DFT results

[r²SCAN+rVV10] amorphous SiO2 with 4.1 OH per nm², band of the umbrella of CH3 bonded to Si (mixed with the twist of CH2 bonded to C and N; 3 modes per cell) at the reacting site after the step O-H* + SiMe3(NC4H8) → O-SiMe2(NC4H8)* + CH4, 1.5 nm² cell (remark: one small patch, and a learned potential made the glass; the product may have lower forms): relative contribution of the named vibration to the band = 65 %